First-principles data

Formula & Space group & Case & Theory & Remark & Result \\
\hline
Au3HfRhTi & P4mm & 2:2 superlattice & rMS-RPBEl & - & formation energy -0.67 eV/atom \\
Cs2Pb2AsP & R3m & 2 + 2 superlattice & TASK & - & hole mass (harmonic mean over directions) 0.744 m_e \\
Fe$_{4}$CoIr$_{7}$ & Cmmm & - & hybrid DFT (HSE06) & not the ground state & magnetic moment 1.39 μB/atom \\
TaAs & Pnma & - & MS-PBEl & - & calculated band gap 0.00 eV \\
AgNiIn$_{2}$ & P$\bar{6}$m2 & - & DFT (PBEsol) & - & density of states within about 0.4 eV of the Fermi level 0.499 states/eV per atom; shear modulus (Hill average) 19.50 GPa; Young's modulus (Hill average) 54.61 GPa; elastic constant C11 99.73 GPa; elastic constant C12 83.16 GPa; elastic constant C13 75.37 GPa \\
W$_{2}$HfVS$_{8}$ & Pma2 & 2 + 2 superlattice & rev-vdW-DF2 & - & density of states within about 0.4 eV of the Fermi level 0.539 states/eV per atom \\
HfVSe$_{4}$ & P$\bar{3}$m1 & - & rVV10+SOC & - & magnetic moment 0.18 μB/atom \\
MoPdNi$_{2}$Ge$_{2}$ & P4mm & - & AM05 & - & calculated band gap 0.00 eV \\